hexagonal MgP₂Pt₂Y in P6₃/mmc, No. 194 by DFT-r2SCAN → stiffness coefficient c11 249 GPa, stiffness coefficient c12 166 GPa, stiffness coefficient c13 67.9 GPa, stiffness coefficient c33 128 GPa, stiffness coefficient c44 51.5 GPa
monoclinic ordered Ba₀.₇₅Ca₀.₂₅Te in P2/c, No. 13 by r²SCAN+rVV10 → stiffness coefficient c46 10.7 GPa
SrVO2(PO4) in P21/c by DFT-r2SCAN → stiffness coefficient c44 48.6 GPa, stiffness coefficient c55 38.8 GPa, stiffness coefficient c66 36.7 GPa, stiffness coefficient c15 0.4 GPa, stiffness coefficient c25 -13.4 GPa, stiffness coefficient c35 1.9 GPa
orthorhombic IrNi₅ in Amm2, No. 38 by DFT-r2SCAN → stiffness coefficient c44 103 GPa, stiffness coefficient c55 66.5 GPa, stiffness coefficient c66 63.9 GPa
sternbergite (AgFe₂S₃) in Cmce, No. 64 by DFT-r2SCAN → stiffness coefficient c11 86.7 GPa, stiffness coefficient c12 41.1 GPa, stiffness coefficient c13 29.1 GPa, stiffness coefficient c22 73.4 GPa, stiffness coefficient c23 23.5 GPa, stiffness coefficient c33 39.5 GPa
monoclinic LaO₆SbSr₂ in P2₁/c, No. 14 by DFT-r2SCAN → stiffness coefficient c46 8.7 GPa
Ca3La5Te8 in R-3m by r²SCAN+rVV10 → stiffness coefficient c11 87.9 GPa, stiffness coefficient c12 26.9 GPa, stiffness coefficient c13 42.8 GPa, stiffness coefficient c33 73.3 GPa, stiffness coefficient c44 45.5 GPa, stiffness coefficient c14 -21.2 GPa
orthorhombic Co₃Ir in Cmmm, No. 65 by DFT-r2SCAN → stiffness coefficient c44 168 GPa, stiffness coefficient c55 80.6 GPa, stiffness coefficient c66 161 GPa